Computed values

When Cu on Zr's site in monoclinic ZrO2 in P21/c (charge -2, spin 1/2, about C1 symmetry, nucleus: Zr with 7 O at 1.99 to 2.29 Å, 3.75 Å from the atom with the most spin) is calculated with r2SCAN on HSE06 geometries (remark: hardly checked against measurements for such a metal; the isotropic part lacks core polarization; in a test radical the isotropic part was over 25% off the all-electron value), the axial ⁹¹Zr hyperfine coupling b (A∥ = a + 2b) is -1.01 MHz. When La on the Hf site (La_Hf) in ordered Hf0.5Zr0.5O2 in Pc (polar orthorhombic phase, Hf and Zr in alternate (001) planes, charge 0, spin 1/2, about C1 symmetry, nucleus: Zr with 7 O at 2.03 to 2.27 Å, 2.27 Å from the atom with the most spin) is calculated with HSE06 (remark: a lower, rearranged state exists; the defect's images may have set the spin's place; the isotropic part lacks core polarization), the axial ⁹¹Zr hyperfine coupling b (A∥ = a + 2b) is -0.57 MHz.